Formula & Symmetry & Case & Method & Remark & Result \\
\hline
KB2SbO6 & R-3 & P substituting for Sb, 1 in 4 & r2SCAN+D3(BJ)-ATM & - & computed widest gap near the Fermi level 4.445 eV; computed gap between filled and empty levels 4.445 eV \\
AuLiS$_2$ & C2/m & - & SCAN & - & computed band gap 0.43 eV \\
Ni$_2$B (dinickel boride) & I4/mcm & Ga$_{B}$, 1/8 substitution & hybrid DFT (HSE06) & - & density of states within about 0.4 eV of the Fermi level 0.378 states/eV per atom \\
PtCu3 & Pm-3m & Ru substituting for Pt, 1 in 8 & DFT (PBEsol) & - & density of states within about 0.4 eV of the Fermi level 0.593 states/eV per atom; spin polarisation near the Fermi level -4.02 %; net spin moment of the cell 0.935 μB; largest spin moment on one atom 0.573 μB \\
CaPS$_3$ & R$\bar{3}$ & atomically thin sheet, 2 layers thick & HISS & - & ionization energy 7.97 eV \\
LaPtSn$_2$ & P2$_1$/m & Bi$_{Sn}$ (site 1 of 3), 1/16 substitution & r2SCAN+SOC & doubtful: it includes the strain energy of another functional's geometry & substitution energy 0.50 eV \\
IrPdV$_{14}$ & Pm$\bar{3}$m & - & DFT (LDA) & doubtful: the average over energy may be far from the value at the Fermi level itself, and can even change the other way & density of states within about 0.4 eV of the Fermi level 1.208 states/eV per atom \\
Pt$_5$S$_4$Se$_5$Te & P3m1 & - & HSE06+D3(BJ) & - & computed widest gap near the Fermi level 0.276 eV; computed gap between filled and empty levels 0.276 eV \\
NpSi$_2$ (neptunium disilicide) & C2/c & Sc$_{Np}$, 1/8 substitution & DFT (PBEsol) & - & lattice constant a 5.463 Å; lattice constant b 5.457 Å; lattice constant c 7.531 Å; mean distance from the doped site to its 12 nearest neighbours 2.981 Å; change in volume per atom -0.703 % \\
BaSeTe & Imm2 & - & rev-vdW-DF2 & - & density of states within about 0.4 eV of the Fermi level 0.171 states/eV per atom \\
CoMo$_5$Ta$_6$ (001) & Immm & 13.5 Å slab & WC & doubtful: it includes the strain energy of another functional's geometry & surface energy 3.20 J/m2 \\
C$_2$GeHf$_4$Si & P$\bar{6}$m2 & Va$_{Hf}^{0}$ (site 2 of 2), calculated in a cell of 32 atoms & DFT (r2SCAN) & - & mean outward shift of the defect site's first shell of neighbours 0.117 Å; largest shift of a host atom 0.118 Å \\